Computed values

With PET-OMat-S (machine-learned potential), we obtain for Ti2Co3NiSi4 (#21) a ΔH_f of -0.62 eV atom⁻¹.
With r2SCAN, we obtain for a Si_Sb center in Ba2Sr2Sb2O (#139) (on 1 of 10 sublattice sites) a computed max. energy gap near E_F of 0.670 eV and a computed electronic gap between occupied and empty levels of 0.000 eV.
Calculations on an In_Sn center in MgGa2SnN4 (#121) (on 1 of 4 sublattice sites) with r²SCAN+D3(BJ) (remark: doubtful) yield a total spin moment m_s of the cell of 0.392 Bohr magnetons and a highest spin moment of any atom of 0.081 Bohr magnetons.
With PBEsol, we obtain for Ti5V3N2 (#139) a V/N of 13.2 A^3/atom.
With WC, we obtain for a (110)-oriented Ba2Mg3Pt2 surface (#12) (12.0 Å thick layer) a computed energy band gap of 0.00 eV.
With r2SCAN, we obtain for a Cl_Se center in YScSe2 (#166) (on 1 of 14 sublattice sites) a N(E) within ~0.4 eV of E_F of 0.555 states/eV per atom.
Calculations on a thin (110)-oriented layer of PtPdTe4 (slab thickness of about 12 Å, indexed in the ordered cell, Te atoms nearest the surface replaced with Se) with PBEsol yield a computed energy band gap of 0.00 eV.
Calculations on a (11-20)-oriented CaAlSiH surface (#156) (8.2 Å thick layer) with HSE06 yield a computed minimum direct energy gap of 1.369 eV.
With PBEsol, we obtain for Rb substituting for K (next to 6 Br) in K5HBr4 (I4/mmm) (1 in 15) (remark: doubtful: it relaxed to a cell whose proportions differ from the given one's by over 8%) a substitution energy of 0.05 eV.
Calculations on Ta substituting for Mo in scheelite-type SrMoO4 (I41/a) (1 in 4) with r2SCAN (remark: doubtful: the cell may not be fully relaxed) yield a highest spin moment of any atom of 0.220 Bohr magnetons.
Calculations on a (110)-oriented Ag3CuAl3 surface (#107) (6.3 Å thick layer) with r2SCAN yield an average distance from each atom to its closest neighbor of 2.654 Å, a film thickness (nucleus to nucleus) of 4.545 Å and a shortest interatomic distance of 2.448 Å.
Calculations on SrIrSi (#129) with r²SCAN+SOC yield a ΔH_f of -0.81 eV atom⁻¹.
With HSE06, we obtain for a Li_Mg center in MgYAu2 (#194) (on 1 of 8 sublattice sites) a substitution energy of 0.29 eV.
Calculations on a (010)-oriented In3NAsSb surface (#8) (8.2 Å thick layer) with PET-OMat-S (machine-learned potential) yield a surface energy per unit area of 0.34 J m-2.
With GAM, we obtain for a neutral Cd vacancy (site 2 of 3) in Cd3Zn4O7 (R3m) (42-atom cell) a highest spin moment of any atom of 0.452 Bohr magnetons.
With LDA, we obtain for the (010) surface of KNaTl2O2 (Cm) (7.1 Å film) a valence band maximum below the vacuum level of 4.10 eV.
With HSE12s+SOC, we obtain for the (010) surface of GaAl2P2Sb (Cm) (10.0 Å film) (remark: doubtful: it includes the strain energy of another functional's geometry) a surface energy per unit area of 0.75 J m-2.
Calculations on MgZr6Sn (P-6m2) with AM05 yield a N(E) within ~0.4 eV of E_F of 0.944 states/eV per atom.
Calculations on a neutral Ga_Mg center in MgLaCuGa (#216) (vs. pure elements, 32 atoms/cell) with PBEsol yield a ΔE_f of 0.11 eV.
Calculations on a neutral Au-on-In antisite in Ca3AuIn3Ge2 (P31m) (27-atom cell, from the pure elements) with SevenNet-l3i5 (machine-learned potential) yield a ΔE_f of -0.53 eV.
Calculations on a neutral V_Zn center (site 1 of 4) in Ca3LaZn8 (#143) (36-atom supercell) with vdW-DF2 yield a N(E) within ~0.4 eV of E_F of 0.572 states/eV per atom.
With HSE06, we obtain for Ti2TaSi6 (#21) a N(E) within ~0.4 eV of E_F of 0.241 states/eV per atom.
Calculations on a Se_Te center (site 4 of 6) in Ge3Bi2Te6 (#8) (on 1 of 18 sublattice sites) with MACE-MPA-0 (machine-learned potential) (remark: doubtful: it includes the strain energy of another functional's geometry) yield a substitution energy of -0.27 eV.
With PBEsol, we obtain for a Nb_Al center in ZnAl2O4 spinel (on 1 of 8 sublattice sites) a substitution energy of 4.27 eV.